Relaxed structures from a DFT study of Al(N(CH3)2)F adsorbed on Al-terminated D023-ZrAl3(110)

They can include metastable forms and reference structures, such as a clean host or a free molecule. Learned potentials proposed many of the starting structures, and made any amorphous part.

A slab (Al67C2FH6NZr18), relaxed in rev-vdW-DF2 with the first 48 atoms held:
95
Lattice="12.1265 0 0 -0.2084 12.1247 0 0 0 25" pbc="T T F"
Al 6.063 0 6
Al 0.993 1.01 6
Al 8.05 2.021 6
Al 2.979 3.031 6
Al 10.036 4.042 6
Al 4.966 5.052 6
Al -0.104 6.062 6
Al 6.952 7.073 6
Al 1.882 8.083 6
Al 8.938 9.094 6
Al 3.869 10.104 6
Al 10.925 11.114 6
Al 3.529 0.505 7.417
Zr 10.662 1.439 7.417
Zr 5.437 2.602 7.417
Al 0.444 3.537 7.417
Al 7.502 4.546 7.417
Zr 2.508 5.481 7.417
Zr 9.41 6.644 7.417
Al 4.416 7.579 7.417
Al 11.474 8.588 7.417
Zr 6.481 9.523 7.417
Zr 1.256 10.685 7.417
Al 8.389 11.62 7.417
Al 6.063 0 8.834
Al 0.993 1.01 8.834
Al 8.05 2.021 8.834
Al 2.979 3.031 8.834
Al 10.036 4.042 8.834
Al 4.966 5.052 8.834
Al -0.104 6.062 8.834
Al 6.952 7.073 8.834
Al 1.882 8.083 8.834
Al 8.938 9.094 8.834
Al 3.869 10.104 8.834
Al 10.925 11.114 8.834
Zr 3.451 0.581 10.25
Al 10.584 1.516 10.25
Al 5.515 2.525 10.25
Zr 0.522 3.46 10.25
Zr 7.423 4.623 10.25
Al 2.43 5.558 10.25
Al 9.488 6.567 10.25
Zr 4.495 7.502 10.25
Zr 11.396 8.665 10.25
Al 6.403 9.599 10.25
Al 1.334 10.608 10.25
Zr 8.467 11.543 10.25
Al 8.05 2.018 11.586
Al 10.038 4.044 11.572
Al -0.105 6.052 11.636
Al 1.876 8.083 11.568
Al 3.87 10.106 11.584
Al 5.853 12.123 11.584
Al 1.005 1.026 11.724
Al 2.96 3.02 11.723
Al 4.975 5.064 11.715
Al 6.94 7.063 11.712
Al 8.965 9.111 11.741
Al 10.913 11.102 11.72
Zr 5.436 2.589 13.049
Zr 1.267 10.685 13.048
Zr 10.651 1.442 13.057
Zr 2.507 5.5 13.052
Zr 9.415 6.611 13.067
Zr 6.489 9.52 13.063
Al 11.461 8.608 13.325
Al 3.46 0.574 13.423
Al 0.476 3.523 13.417
Al 7.399 4.603 13.363
Al 4.482 7.524 13.381
Al 8.457 11.559 13.404
Al 8.035 2.01 14.239
Al 9.982 3.992 14.199
Al 1.947 8.11 14.202
Al 3.881 10.117 14.236
Al 5.856 12.122 14.239
Al 0.011 6.116 14.429
Al 0.994 1.032 14.549
Al 2.954 3.035 14.547
Al 4.964 5.064 14.542
Al 6.911 7.09 14.54
Al 8.949 9.095 14.587
Al 10.918 11.072 14.552
Al 9.706 6.423 15.813
N 11.586 6.296 16.356
H 11.834 8.408 16.477
H 11.516 4.19 16.684
C -0.035 7.502 17.049
C 11.897 5.101 17.175
F 8.818 6.244 17.236
H 1.065 7.461 17.158
H 0.862 4.989 17.294
H 11.647 7.581 18.055
H 11.431 5.181 18.17

A slab (Al67C2FH6NZr18), relaxed in rev-vdW-DF2 with the first 48 atoms held:
95
Lattice="12.1265 0 0 -0.2084 12.1247 0 0 0 25" pbc="T T F"
Al 6.063 0 6
Al 0.993 1.01 6
Al 8.05 2.021 6
Al 2.979 3.031 6
Al 10.036 4.042 6
Al 4.966 5.052 6
Al -0.104 6.062 6
Al 6.952 7.073 6
Al 1.882 8.083 6
Al 8.938 9.094 6
Al 3.869 10.104 6
Al 10.925 11.114 6
Al 3.529 0.505 7.417
Zr 10.662 1.439 7.417
Zr 5.437 2.602 7.417
Al 0.444 3.537 7.417
Al 7.502 4.546 7.417
Zr 2.508 5.481 7.417
Zr 9.41 6.644 7.417
Al 4.416 7.579 7.417
Al 11.474 8.588 7.417
Zr 6.481 9.523 7.417
Zr 1.256 10.685 7.417
Al 8.389 11.62 7.417
Al 6.063 0 8.834
Al 0.993 1.01 8.834
Al 8.05 2.021 8.834
Al 2.979 3.031 8.834
Al 10.036 4.042 8.834
Al 4.966 5.052 8.834
Al -0.104 6.062 8.834
Al 6.952 7.073 8.834
Al 1.882 8.083 8.834
Al 8.938 9.094 8.834
Al 3.869 10.104 8.834
Al 10.925 11.114 8.834
Zr 3.451 0.581 10.25
Al 10.584 1.516 10.25
Al 5.515 2.525 10.25
Zr 0.522 3.46 10.25
Zr 7.423 4.623 10.25
Al 2.43 5.558 10.25
Al 9.488 6.567 10.25
Zr 4.495 7.502 10.25
Zr 11.396 8.665 10.25
Al 6.403 9.599 10.25
Al 1.334 10.608 10.25
Zr 8.467 11.543 10.25
Al 8.044 2.023 11.586
Al 10.036 4.046 11.587
Al 12.021 6.06 11.589
Al 1.894 8.08 11.585
Al 3.869 10.116 11.568
Al 5.851 12.12 11.596
Al 1.013 1.03 11.721
Al 2.967 3.015 11.725
Al 4.977 5.058 11.717
Al 6.937 7.055 11.726
Al 8.951 9.107 11.722
Al 10.927 11.115 11.693
Zr 10.654 1.459 13.043
Zr 2.491 5.48 13.046
Zr 1.274 10.674 13.044
Zr 5.445 2.585 13.058
Zr 9.41 6.65 13.071
Zr 6.458 9.529 13.07
Al 4.455 7.498 13.34
Al 3.478 0.551 13.426
Al 0.505 3.476 13.407
Al 7.448 4.582 13.377
Al 8.487 11.534 13.356
Al 11.407 8.66 13.452
Al 6.09 0.016 14.247
Al 8.057 2.013 14.238
Al 10.036 4.053 14.242
Al 12.018 6.062 14.244
Al 1.871 8.069 14.238
Al 3.825 10.076 14.214
Al 1.007 1.028 14.543
Al 2.967 3.017 14.548
Al 4.977 5.063 14.535
Al 6.946 7.008 14.51
Al 10.963 11.143 14.475
Al 8.982 9.091 14.697
Al 6.48 9.525 15.837
H 8.526 11.588 16.466
N 8.309 9.471 16.564
H 8.237 7.417 17.123
F 5.456 9.579 17.176
C 8.719 10.76 17.166
H 9.799 10.758 17.404
C 8.553 8.385 17.541
H 9.629 8.315 17.78
H 8.161 10.943 18.1
H 7.991 8.568 18.472

A slab (Al67C2FH6NZr18), relaxed in rev-vdW-DF2 with the first 48 atoms held:
95
Lattice="12.1265 0 0 -0.2084 12.1247 0 0 0 25" pbc="T T F"
Al 6.063 0 6
Al 0.993 1.01 6
Al 8.05 2.021 6
Al 2.979 3.031 6
Al 10.036 4.042 6
Al 4.966 5.052 6
Al -0.104 6.062 6
Al 6.952 7.073 6
Al 1.882 8.083 6
Al 8.938 9.094 6
Al 3.869 10.104 6
Al 10.925 11.114 6
Al 3.529 0.505 7.417
Zr 10.662 1.439 7.417
Zr 5.437 2.602 7.417
Al 0.444 3.537 7.417
Al 7.502 4.546 7.417
Zr 2.508 5.481 7.417
Zr 9.41 6.644 7.417
Al 4.416 7.579 7.417
Al 11.474 8.588 7.417
Zr 6.481 9.523 7.417
Zr 1.256 10.685 7.417
Al 8.389 11.62 7.417
Al 6.063 0 8.834
Al 0.993 1.01 8.834
Al 8.05 2.021 8.834
Al 2.979 3.031 8.834
Al 10.036 4.042 8.834
Al 4.966 5.052 8.834
Al -0.104 6.062 8.834
Al 6.952 7.073 8.834
Al 1.882 8.083 8.834
Al 8.938 9.094 8.834
Al 3.869 10.104 8.834
Al 10.925 11.114 8.834
Zr 3.451 0.581 10.25
Al 10.584 1.516 10.25
Al 5.515 2.525 10.25
Zr 0.522 3.46 10.25
Zr 7.423 4.623 10.25
Al 2.43 5.558 10.25
Al 9.488 6.567 10.25
Zr 4.495 7.502 10.25
Zr 11.396 8.665 10.25
Al 6.403 9.599 10.25
Al 1.334 10.608 10.25
Zr 8.467 11.543 10.25
Al 8.054 2.019 11.618
Al 10.036 4.043 11.568
Al -0.101 6.063 11.585
Al 1.881 8.08 11.584
Al 3.866 10.104 11.574
Al 5.859 12.122 11.591
Al 1.002 1.024 11.72
Al 2.965 3.009 11.729
Al 4.988 5.066 11.729
Al 6.939 7.061 11.719
Al 8.948 9.114 11.725
Al 10.903 11.106 11.725
Zr 9.422 6.651 13.047
Zr 1.246 10.671 13.047
Zr 10.657 1.462 13.059
Zr 5.461 2.575 13.053
Zr 2.527 5.462 13.072
Zr 6.458 9.525 13.055
Al 3.459 0.537 13.321
Al 7.476 4.595 13.324
Al 0.519 3.468 13.39
Al 4.48 7.511 13.38
Al 11.398 8.662 13.429
Al 8.384 11.626 13.444
Al 10.104 4.081 14.199
Al -0.09 6.073 14.236
Al 1.869 8.067 14.236
Al 3.826 10.04 14.215
Al 5.745 11.997 14.321
Al 8.167 2.116 14.409
Al 8.928 9.123 14.549
Al 10.891 11.123 14.548
Al 1.015 1.016 14.559
Al 2.96 3.025 14.595
Al 4.968 5.081 14.585
Al 6.942 7.048 14.552
Al 5.833 2.177 15.722
F 5.626 0.426 16.193
N 7.636 2.322 16.425
H 7.58 4.451 16.419
H 7.984 0.254 16.823
C 8.023 3.626 16.997
H 9.122 3.747 16.989
C 8.212 1.238 17.253
H 9.309 1.35 17.298
H 7.68 3.704 18.045
H 7.813 1.274 18.282

A slab (Al67C2FH6NZr18), relaxed in rev-vdW-DF2 with the first 48 atoms held:
95
Lattice="12.1265 0 0 -0.2084 12.1247 0 0 0 25" pbc="T T F"
Al 6.063 0 6
Al 0.993 1.01 6
Al 8.05 2.021 6
Al 2.979 3.031 6
Al 10.036 4.042 6
Al 4.966 5.052 6
Al -0.104 6.062 6
Al 6.952 7.073 6
Al 1.882 8.083 6
Al 8.938 9.094 6
Al 3.869 10.104 6
Al 10.925 11.114 6
Al 3.529 0.505 7.417
Zr 10.662 1.439 7.417
Zr 5.437 2.602 7.417
Al 0.444 3.537 7.417
Al 7.502 4.546 7.417
Zr 2.508 5.481 7.417
Zr 9.41 6.644 7.417
Al 4.416 7.579 7.417
Al 11.474 8.588 7.417
Zr 6.481 9.523 7.417
Zr 1.256 10.685 7.417
Al 8.389 11.62 7.417
Al 6.063 0 8.834
Al 0.993 1.01 8.834
Al 8.05 2.021 8.834
Al 2.979 3.031 8.834
Al 10.036 4.042 8.834
Al 4.966 5.052 8.834
Al -0.104 6.062 8.834
Al 6.952 7.073 8.834
Al 1.882 8.083 8.834
Al 8.938 9.094 8.834
Al 3.869 10.104 8.834
Al 10.925 11.114 8.834
Zr 3.451 0.581 10.25
Al 10.584 1.516 10.25
Al 5.515 2.525 10.25
Zr 0.522 3.46 10.25
Zr 7.423 4.623 10.25
Al 2.43 5.558 10.25
Al 9.488 6.567 10.25
Zr 4.495 7.502 10.25
Zr 11.396 8.665 10.25
Al 6.403 9.599 10.25
Al 1.334 10.608 10.25
Zr 8.467 11.543 10.25
Al 6.061 0 11.587
Al 8.049 2.027 11.588
Al 10.044 4.04 11.559
Al -0.101 6.055 11.629
Al 1.885 8.081 11.565
Al 3.873 10.108 11.585
Al 1.01 1.027 11.723
Al 2.96 3.018 11.726
Al 4.976 5.062 11.715
Al 6.932 7.064 11.718
Al 8.955 9.11 11.723
Al 10.919 11.111 11.71
Zr 5.434 2.588 13.047
Zr 1.272 10.68 13.046
Zr 10.654 1.454 13.051
Zr 2.508 5.498 13.053
Zr 9.412 6.617 13.055
Zr 6.494 9.522 13.076
Al 7.405 4.592 13.328
Al 3.461 0.57 13.415
Al 0.486 3.505 13.415
Al 4.487 7.518 13.387
Al 11.424 8.634 13.384
Al 8.454 11.581 13.418
Al 6.061 0.003 14.242
Al 8.039 2.024 14.241
Al 9.99 4.022 14.185
Al 1.937 8.103 14.192
Al 3.885 10.112 14.237
Al 0.033 6.067 14.421
Al 4.978 5.064 14.543
Al 6.926 7.072 14.536
Al 10.932 11.116 14.516
Al 1.002 1.029 14.55
Al 2.96 3.03 14.553
Al 8.901 9.171 14.649
Al 9.907 6.847 15.674
N 11.591 6.31 16.436
F 9.428 8.369 16.494
H 0.117 8.33 16.634
H 11.124 4.244 16.689
H 0.629 4.712 17.232
C 11.702 5.04 17.186
H 1.278 7.105 17.227
C 0.207 7.367 17.158
H 11.323 5.155 18.216
H 11.937 7.491 18.18
